Computed values

According to r2SCAN, an interstitial Sb atom in a-SiC:H with 42% H (charge q = 0, average of all cells) (remark: the glass is a bond-switching model) has a total magnetization at the diffusion saddle point of 1 Bohr magnetons, a first-neighbor distance of Sb at the saddle point for migration of 1.90 Å and a saddle-point strain energy of the amorphous network during migration of 4.49 eV.
At the r2SCAN level, a Ga atom (neighbours O at 1.81, 1.83, 1.90 and 1.98 Å; nearest metal Ga at 3.16 Å; 3.32 Å from the defect) at an O vacancy (charge +2; the missing O was bonded to 3 Ga; nearest metals Ga at 1.8 Å, Ga at 2.4 Å, Ga at 2.6 Å, Ga at 2.9 Å and Ga at 3.3 Å) in amorphous oxide of Ga and Zn in the atomic ratio 5:1 (remark: not checked against measurements; a learned potential made the glass; includes a lasting rearrangement of the glass; without the cell's charged background, about 0.2 eV higher per unit of positive charge; with the core hole its sign may differ) shows a Ga 1s binding energy shift in the initial-state approximation, relative to the Ga mean in the pristine film of 0.40 eV and an initial-state contribution to the Ga 1s binding energy shift, referenced to the same atom with no defect present of 0.57 eV.
At the transition-state theory with Eckart tunneling on r2SCAN-D4//ωB97X-D3(BJ) level, the gas-phase reaction MoH2Cp2 + HOSiH2OSiH2OH → MoH(OSiH2OSiH2OH)Cp2 + H2 (path: direct proton transfer from the second OH; second reactant: a molecular model of a pair of neighbouring silanols; surface modeled: silica) (remark: not checked against measurements) shows a base-10 logarithm of the limiting high-pressure rate constant k$_∞$ in cm³ molecule⁻¹ s⁻¹ at 100 °C of -36.4, a base-10 logarithm of the limiting high-pressure rate constant k$_∞$ in cm³ molecule⁻¹ s⁻¹ at 200 °C of -32.2, a base-10 logarithm of the limiting high-pressure rate constant k$_∞$ in cm³ molecule⁻¹ s⁻¹ at 300 °C of -29.4 and a base-10 logarithm of the limiting high-pressure rate constant k$_∞$ in cm³ molecule⁻¹ s⁻¹ at 400 °C of -27.4.
According to transition-state theory on r2SCAN+rVV10, the reaction O-H* + O-ZnCl* → (O)2Zn* + HCl (later ligand exchange; following O-H* + ZnCl2 → O-ZnCl* + HCl; the grafted Zn is bonded to one O and one OH of the surface) on hydroxylated wurtzite ZnO(0001), with 5.6 bridging OH per nm² (1.08 nm² cell) (remark: this method missed its lab check on barriers; the polar slab has an unscreened field; the products lie above the transition state; the saddle may be that of another motion) has a log10 of the first-order rate constant for barrier crossing in 1/s at 100 °C of -20.5, a log10 of the first-order rate constant for barrier crossing in 1/s at 200 °C of -13.2, a log10 of the first-order rate constant for barrier crossing in 1/s at 300 °C of -8.5 and a log10 of the first-order rate constant for barrier crossing in 1/s at 400 °C of -5.1.
According to r2SCAN on HSE06 geometries, the complex formed by a gallium substitutional on magnesium and an interstitial hydrogen atom in rock-salt MgO (charge +1, spin 1/2, about C4v symmetry, nucleus: O with 5 Mg at 2.11 to 2.20 Å and 1 Ga at 2.12 Å, 2.56 Å from the atom with the most spin, mean of 4 alike) (remark: this charge is never the stable one) has a ¹⁷O quadrupolar coupling constant C$_Q$ of -1.86 MHz and an integrated spin magnetization in the atom's Voronoi volume of 0.078 electrons.
According to HSE06, t-phase HfO$_2$ (P42/nmc) with 12.5% Ho (cation-site basis) and 3.12% compensating O vacancies (O-site basis) (0 GPa, Hf$_{28}$Ho$_4$O$_{62}$ quasirandom supercell, single configuration) (remark: not checked against measurements; the tetragonal cell is distorted, and is tetragonal only on average; the cell is held, and may deform if free) has a mean optical dielectric constant of 4.35.
At the HSE06 level, Hf on Si's site next to N on O's site in α-quartz SiO2 (space group P3221) (charge +2, spin 1/2, about C1 symmetry, nucleus: O with 2 Si at 1.58 to 1.61 Å, 3.46 Å from the atom with the most spin) shows a ¹⁷O A-tensor eigenvalue of smallest magnitude of 0.66 MHz, a ¹⁷O HFC principal value A$_{ii}$ (second largest in magnitude) of 0.73 MHz, a largest-magnitude principal value of the ¹⁷O hyperfine tensor of -6.93 MHz and a core-polarisation term of the isotropic ¹⁷O HFCC of 1.89 MHz.
According to r2SCAN with half a core hole, an O atom (neighbours Ga at 1.90 Å (which has 5 O), Zn at 1.99 Å (5 O), In at 2.10 Å (6 O); 2.47 Å from the defect) at an O vacancy (charge 0; the missing O was bonded to 1 In and 2 Ga; nearest metals Ga at 1.5 Å, Ga at 1.7 Å, In at 2.7 Å, Ga at 3.3 Å and Zn at 3.6 Å) in amorphous indium gallium zinc oxide with an atomic ratio of In:Ga:Zn = 3:2:1 (convolved with a 1 eV broadening function, energies calibrated on the observed peak of ZnO) (remark: not checked against measurements; a learned potential made the glass) has a σ$_{peak}$ (O K-edge absorption, 1st of 3 peaks) of 1.23 Mb, an O K-edge absorption cross section at the 2nd of 3 peaks of 0.82 Mb and a peak absorption cross section σ$_{peak}$ at the oxygen K edge (3rd peak out of 3) of 0.92 Mb.
According to PBEsol, the band of the N-H stretch of weakly hydrogen-bonded NH bonded to two Si (3 modes per cell) at the reacting site before the step N-H* + HfCl4 → N-HfCl3* + HCl on β-Si$_3$N$_4$(0001) with 6.0 NH$_2$/nm² and 6.0 NH/nm² (computational cell 1.5 nm² in area) (remark: not checked against measurements; rough, from few k-points) has an integrated IR absorption intensity per cell, summed over both in-plane polarisations of 1300 km/mol.
According to r2SCAN+rVV10, a Cl atom (bonded to 3 Pt of the surface) of the adsorbed product of the step SiCl4 → SiCl3* + Cl* on pristine Pt(111) (coverage = 0.94/nm2) (remark: the program warned about the relaxation's electronic state; the product may have lower forms) has a length of the shortest bond from chlorine to surface platinum of 2.46 Å, a largest Cl(adsorbate)–Pt(surface) bond distance of 2.47 Å and a height above the topmost non-hydrogen atom of the adsorbate-free surface of 1.8 Å.
At the RPBE level, V_O near the a-HfO$_2$/a-SiO$_2$ interface, model 2 (2.6 Å into the amorphous HfO2 from interface 1, total charge 0, reaction: the O vacancy + H2 → 2 H on its cations) (remark: one path at one site in one model; not checked against measurements) shows a forward activation energy of 0.56 eV.
According to r2SCAN on HSE06 geometries, a manganese substitutional on tin in rutile SnO$_2$ (space group P4$_2$/mnm) (charge -1, spin 2, about C2h symmetry, nucleus: O with 1 Mn at 1.95 Å and 2 Sn at 2.07 to 2.08 Å, 1.95 Å from the atom with the most spin, mean of 2 alike) has a ¹⁷O quadrupolar coupling constant C$_Q$ of 6.52 MHz and an integrated spin magnetization in the atom's Voronoi volume of -0.004 electrons.